- Ge₂SbBiSe₅, isolated sheet, bilayer, parallel stacking, Se over Se: RPBE (remark: doubtful) electron affinity 4.28 eV
- SnSiO₄ [F4̄3m, no. 216]: PBEsol density 2.603 g/cm³, average nearest-neighbor distance 1.664 Å, cell parameter a 8.132 Å, avg. distance from Sn to its 4 NNs 1.906 Å
- magnesium cadmium zinc selenide Mg₂CdZnSe₄ [C2/m, no. 12]: PBEsol cell volume per atom 20.4 Å³/atom
- cadmium mercury zinc telluride CdHgZn₂Te₄ [P3m1, no. 156], m/n superlattice, m = 1, n = 1: LDA reciprocal of the direction-averaged inverse hole effective mass 0.117 m_0, modulus of rigidity (Hill average) 18.94 GPa, Hill-averaged Young's modulus 50.34 GPa, elastic stiffness coefficient c11 73.81 GPa, elastic stiffness coefficient c12 37.78 GPa, elastic stiffness coefficient c13 31.48 GPa
- gallium(II) sulfide, isolated sheet, bilayer, parallel stacking, S over S: rev-vdW-DF2 electron affinity 4.04 eV
- titanium chromium nickel antimonide TiCrNi₂Sb₂ [R3m, no. 160]: r²SCAN magnetization M 0.67 μ_B/atom
- HfZrSnSiO₈ [Pmm2, no. 25], m/n superlattice, m = 2, n = 2: PBE (remark: doubtful) reciprocal of the direction-averaged inverse hole effective mass 3.543 m_0
- manganese tungsten silicide MnWSi₂ [Amm2, no. 38]: RPBE (remark: doubtful: it includes the strain energy of another functional's geometry) ΔE_f -0.04 eV atom⁻¹
- intermetallic NiFe₂Co [P6̄m2, no. 187]: MEAM (force field) modulus of rigidity (Hill average) 70.11 GPa, Hill-averaged Young's modulus 187.7 GPa, elastic stiffness coefficient c11 291.3 GPa, elastic stiffness coefficient c12 155.8 GPa, elastic stiffness coefficient c13 127.0 GPa, elastic stiffness coefficient c33 341.0 GPa
- zirconium ditelluride, isolated sheet, bilayer, 180° twist, Te above subsurface Te: r²SCAN N(E) within ~0.2 eV of E_F 0.281 states/eV per atom
- B2 TaMo, m/n superlattice, m = 1, n = 1: LDA cell volume per atom 16.0 Å³/atom
- vanadium niobium oxide VNbO₄ [I4̄m2, no. 119]: PBE+U magnetization M 0.33 μ_B/atom
- SiGeN₂O [Cm, no. 8], m/n superlattice, m = 2, n = 2: PBE effective mass of electrons 0.46 m_0
- ZrSnS₂Se₂ [P222₁, no. 17], m/n superlattice, m = 2, n = 2: LDA (remark: doubtful) reciprocal of the direction-averaged inverse hole effective mass 1.487 m_0
- cubic cesium lead tribromide [Pm3̄m, no. 221]: r²SCAN ΔE_f -1.59 eV atom⁻¹
- MoSSe, isolated sheet, bilayer, parallel stacking, Se above a hollow site: PET-OMAD-S+D3(BJ) (machine-learned potential) interlayer binding energy of the bilayer 0.873 J/m2